{"compound": "In8BiAs7", "space_group": "F-43m, #216", "method": "HSE06 with spin-orbit coupling", "band gap by HSE06 with spin-orbit coupling [eV]": 0.00, "inversion energy by HSE06 (negative if inverted) [eV]": -0.39}